| crystal | system | method | remark | result |
|---|---|---|---|---|
| free-standing (010) slab of polar orthorhombic (Pca21) Hf<sub>0.5</sub>Zr<sub>0.5</sub>O<sub>2</sub> with 7 cation layers | polar c axis, layer-by-layer Hf/Zr ordering, no adsorbates | HSE06 on r2SCAN+rVV10 geometries | not checked against measurements; the k-mesh can miss a band edge | electron affinity χ referenced to the bulk CBM on the side with the higher vacuum level 2.82 eV; bulk-based EA of the surface with the lower E<sub>vac</sub> 2.75 eV |
| free-standing (011) slab of monoclinic (P21/c) ZrO<sub>2</sub> with 3 cation layers | nothing adsorbed on either face | HSE06 on r2SCAN+rVV10 geometries | not checked against measurements; the k-mesh can miss a band edge | electron affinity χ referenced to the bulk CBM on the side with the higher vacuum level 2.58 eV; bulk-based EA of the surface with the lower E<sub>vac</sub> 1.88 eV |
| a free-standing (100) film of 6 cation layers cut from antipolar orthorhombic (Pbca) HfO2 | indexed on a 10.0 × 5.2 × 5.0 Å cell, with 3 H2O taken up on each face per 26 Å² cell | HSE06 on r2SCAN+rVV10 geometries | not checked against measurements; some molecules are loosely bound and turn easily; sensitive to the arrangement of H; the k-mesh can miss a band edge | electron affinity from the bulk CBM, averaged over both surfaces 2.62 eV |